DFT results

TaTe2H (R3m, No. 160), bromine incorporated on the tellurium sublattice (Br_Te) (site 2 of 2), substitution level 1/32 by PBEsol -> calculated widest gap near the Fermi level 1.135 eV, calculated gap between filled and empty levels 0.000 eV